r²SCAN+rVV10 run on bare (111)-oriented Ir, band of the symmetric C-H stretch of CH2 bonded to C and Zn (one mode per cell) at the reacting site before the step ZnEt* → Zn* + Et* (earlier: ZnEt2 dissociates at its bond to Et), 1.0 nm² cell (remark: not checked against measurements; noisy force constants) finished: infrared intensity (per cell, field normal to the surface) = 1.8 km/mol
rev-vdW-DF2 run on surface step Ta(N(CH3)2)5(NH3)* → Ta(N(CH3)2)4(NH3)* + N(CH3)2*, ε-TaN(10-11), N termination (remark: this method missed its lab check) finished: activation barrier from the adsorbed reactant = 0.00 eV
r²SCAN+rVV10 on r²SCAN geometries run on additional rhodium atom in the amorphous Si4O5N2 matrix, charge +3, Fermi level at mid-gap, mean over cells' lowest sites (remark: not checked against measurements; a learned potential made the glass) finished: solution energy (against bulk Rh) = 8.59 eV, solution energy (against a free Rh atom) = 2.80 eV
r²SCAN+rVV10 run on polar orthorhombic Hf0.5Zr0.5O2(111) thin film (space group Pca2_1) with platinum (111) top and bottom electrodes shorted together, 6 cation planes thick, ordered alloy, fcc Pt strained to fit the film, abrupt single-domain model, polarization counted from cubic fluorite, polarized from bottom to top, with one O vacancy just under cation plane 6 from the bottom (by its place in the cubic fluorite), on a site that is fourfold in the bulk, one per 45 Å², neutral cell, planes counted from the interface that the polarization points away from (remark: not checked against measurements; an electrode reconstructed) finished: density of states at the Fermi level in cation plane 1 = 0.030 per eV per cation, density of states at the Fermi level in cation plane 2 = 0.0019 per eV per cation, density of states at the Fermi level in cation plane 3 = 0.00012 per eV per cation, density of states at the Fermi level in cation plane 4 = 0.00023 per eV per cation, density of states at the Fermi level in cation plane 5 = 0.0039 per eV per cation, density of states at the Fermi level in cation plane 6 = 0.064 per eV per cation
HSE06 on r²SCAN geometries run on a-InGaZnO (In:Ga:Zn = 4:2:3), O atom (neighbours Ga at 1.97 Å (which has 6 O), In at 2.09 Å (4 O), In at 2.09 Å (5 O); 3.55 Å from the defect) at an O vacancy holding one H (charge -1; as H on metal; the missing O was bonded to 1 In, 1 Ga and 2 Zn; nearest metals Ga at 1.7 Å, Zn at 1.9 Å, Zn at 1.9 Å, In at 2.6 Å and Ga at 3.2 Å) (remark: such values missed their lab check; a learned potential made the glass; metals trap two of the electrons, and in HSE06 such forms are almost never as stable as charge +1) finished: quadrupole coupling C_Q of ¹⁷O = 5.74 MHz, field-gradient asymmetry η = 0.51
ωB97M-V//ωB97X-D3(BJ) run on gas-phase dissociative electron attachment e⁻ + LaCl3(NMe3) → LaCl2(NMe3) + Cl⁻ (remark: not checked against measurements) finished: thermochemical threshold energy at 0 K = 2.17 eV
DFT (r2SCAN) run on amorphous indium zinc oxide with an atomic In:Zn ratio of 5:1, O atom (bonded to 1 In and 3 Zn; 3.26 Å from the defect) at an O vacancy with one H 2.3 Å away (charge -1; as H on metal; the missing O was bonded to 1 In and 2 Zn; the metals nearest to the vacant site are Zn at 1.5 Å, Zn at 1.6 Å, In at 1.8 Å, In at 3.0 Å and In at 3.7 Å) (remark: not checked against measurements; a learned potential made the glass; it may ionize in a larger cell; metals trap two of the electrons, and in HSE06 such forms are almost never as stable as charge +1; without the cell's charged background, about 0.2 eV higher per unit of positive charge; with the core hole its sign may differ) finished: initial-state O 1s binding-energy shift (relative to its element's mean in the defect-free film) = 0.07 eV, initial-state O 1s binding-energy shift (relative to the same atom without the defect) = 0.05 eV
r²SCAN+rVV10 run on Si(110) with every top Si atom bearing a single H, etch step (*Si)(*SiH)2SiBr + Br(g) → (*SiH)2SiBr2 + *Si• (Br• breaking the Si-Si back bond), 1.25 nm² cell (remark: this method missed its lab check on barriers; a barrierless path may exist; a lower path may exist; semilocal DFT tends to lower or remove radicals' barriers; the etchant has already bound at the start; the saddle may be that of another motion) finished: activation barrier (from an intermediate) = 0.38 eV
PBEsol (partly with r²SCAN force constants) + T-matrix and Boltzmann transport run on BN in F-43m, Fe on B's site, charge -2, 3 unpaired electrons, no free-carrier scattering, 1e20 defects/cm³, 300 K, relaxation-time approximation (remark: the same calculation in r2SCAN missed its lab check on dopants that give free carriers; the defect's scattering is probably a little low; leaves out scattering by the defect's spin or reorientation; from a small supercell, whose images affect the defect strongly) finished: phonon frequency (below which 50% of the heat is carried) = 9.4 THz, phonon mean free path (below which 50% of the heat is carried) = 110 nm
DFT-PBEsol run on sulfur substituted on an Si site at the coincidence interface of tetragonal MoSi2(110) with titanium(0001), one solute atom per 0.71 nm², matched at 4:9 surface cells, rotated by 0.1°, Ti strained by 2.8% and 2.5% (remark: not checked against measurements; an idealized interface, with no sites tried inside the Ti; a lower structure may exist; a lower, rearranged form isn't counted) finished: segregation energy from a substitutional site in bulk MoSi2 (negative if bound) (most stable site) = -1.57 eV
hybrid DFT (HSE06) run on α-Al2O3 in R-3c, Ta on Al's site, charge +1, spin 1/2, about C1 symmetry, nucleus: Al with 6 O at 1.85 to 1.98 Å, 3.59 Å from the atom with the most spin (remark: the isotropic part lacks core polarization) finished: isotropic ²⁷Al hyperfine coupling a = 15.4 MHz, axial ²⁷Al hyperfine coupling b (A∥ = a + 2b) = 1.07 MHz
LDA on r²SCAN+rVV10 geometries run on unsupported (101) thin film of I41/amd anatase TiO2 with a thickness of 6 metal-atom layers, 2×1 cell, bare, doped with 2 Sm for Ti and 1 O vacancy per 39 Å² cell, dopants in the second cation layer (remark: not checked against measurements) finished: solution energy (taking up bixbyite Sm2O3 and giving off rutile TiO2) = 0.795 eV per Sm, change on doping in the vacuum-level step (face near the dopants minus far face) = -0.54 eV
HISS + one-dimensional multiphonon theory with HSE06 coupling run on AlN, molybdenum substitutional on aluminum, net spin 4 μB at charge -1 and 5 μB at charge -2 (remark: such values missed their lab check badly, and real capture can be far faster) finished: direct multiphonon capture cross-section at 300 K (electron capture at charge -1) = 2.5e-17 cm²
rev-vdW-DF2 run on CH3 adsorbed on Al/Ir-terminated IrAl(110) precovered with 7.8 CH3 per nm², 1.02 nm² cell (remark: this method missed its lab check on clean surfaces) finished: adsorption energy (negative if bound) = -0.96 eV, change in adsorption energy from the clean surface (positive if weaker) = 1.08 eV
transition-state theory with Eckart tunneling on CCSD(T)//ωB97X-D3(BJ) run on abstraction B(CH3)3(g) + Br(g) → B(CH2)(CH3)2(g) + HBr(g) (remark: this method's rates of abstraction were about tenfold off measurements; its basis overbinds saddles with such heavy atoms, so the barrier is probably too low) finished: log10 of the rate constant in cm³ molecule⁻¹ s⁻¹ (100 °C, high-pressure limit) = -16.1, log10 of the rate constant in cm³ molecule⁻¹ s⁻¹ (200 °C, high-pressure limit) = -15.1, log10 of the rate constant in cm³ molecule⁻¹ s⁻¹ (300 °C, high-pressure limit) = -14.4, log10 of the rate constant in cm³ molecule⁻¹ s⁻¹ (400 °C, high-pressure limit) = -13.9
r²SCAN+rVV10 run on unsupported 5-cation-layer (111) slab cleaved from ferroelectric o-Hf0.5Zr0.5O2 (Pca21), polar axis c, Hf and Zr in alternate planes, with 1 × (O²⁻ added on the positive face and O²⁻ taken off on the negative face) per 45 Å² cell (remark: not checked against measurements) finished: polar displacement in the film's middle as a share of the bulk's (along the bulk's direction) = 184 %, polar displacement of the cations relative to the anions in the film's middle (in-plane magnitude) = 0.427 Å, polar displacement of the cations relative to the anions in the film's middle (toward the positive face) = 0.317 Å
PBE0-D3(BJ)/SMD//B3LYP-D4 with no outer waters run on aqueous conversion of [Ti(C2O4)(H2O)4]⁺ (octahedral, doublet, ligand bound by 2 carboxyl O) to [Ti(C2O4)(H2O)5]⁺ (pentagonal bipyramidal, doublet, ligand bound by 2 carboxyl O), balanced by liquid water; ligand, in any protonation state: oxalate (remark: not checked against measurements) finished: standard Gibbs energy change at 25 °C = 16.2 kJ/mol
HSE06 ΔSCF on r²SCAN geometries run on zinc-blende GaAs in F-43m, As on Ga's site next to B on Ga's site, charge 0, atom: Ga with 4 As at 2.44 to 2.49 Å, 4.0 Å from the defect (remark: such values missed their lab check, which had only other elements; one k-point can split like atoms by about 0.3 eV) finished: core-level Ga 2p binding-energy shift (relative to the perfect crystal) = 0.10 eV
r²SCAN+rVV10 run on α-cristobalite SiO2(101) with a single-silanol density of 4.9 nm⁻², reaction O-Ga(NMe2)2* + H2O → O-Ga(NMe2)(OH)* + HNMe2 (co-reactant's ligand exchange; following O-H* + Ga(NMe2)3 → O-Ga(NMe2)2* + HNMe2; the grafted Ga is bonded to one O and one OH of the surface), 1.63 nm² cell finished: zero-point correction to the activation barrier (from the adsorbed state) = -0.07 eV, zero-point correction to the transition-state energy (relative to the separated reactants) = 0.03 eV, zero-point correction to the adsorption energy before reaction = 0.11 eV, zero-point correction to the reaction energy (from the separated reactants to the separated products) = 0.05 eV
TASK run on vacant O site near the junction of Si2N2O with the (001) surface of Si, 2.3 Å into the amorphous Si2N2O from interface 1, at a site bonded to 2 Si (remark: one site in one model; shallow levels aren't counted) finished: stable charge across the gap of Si = 0.00 e
r²SCAN+rVV10 run on hydroxylated m-HfO2(-111) slab carrying 2.3 terminal OH and 2.3 bridging OH groups per square nanometre, reaction O-H* + BCl3 → O-BCl2* + HCl (first ligand exchange), 1.31 nm² cell finished: change in the cell's outward dipole (after the step, with any gaseous product gone, from the surface before the step) = -0.20 e Å
ωB97X-D3(BJ) run on gaseous Zn((CH3)3CNH)Cl finished: dipole moment = 2.71 D
TASK run on missing As atom with added H near the Al2O3-on-As-terminated-In0.5Ga0.5As(001) interface, 1.1 Å into the In0.5Ga0.5As from interface 1, the upper As-terminated (001) face of In0.5Ga0.5As against Al2O3 (remark: one site in one model; shallow levels aren't counted) finished: stable charge with the Fermi level at the VBM of In0.5Ga0.5As = 2 e, stable charge with the Fermi level at the CBM of In0.5Ga0.5As = 1 e
HISS run on a Ga vacancy near the interface of pseudomorphic Al0.5Ga0.5N on GaN(0001), 4.1 Å into the Al0.5Ga0.5N from interface 1, the Ga face, (0001), of GaN against Al0.5Ga0.5N, at a site bonded to 4 N (remark: one site in one model; a broken-symmetry spin state; the same calculation in HSE06 missed its lab check) finished: effective correlation energy U (charge 0) = 0.28 eV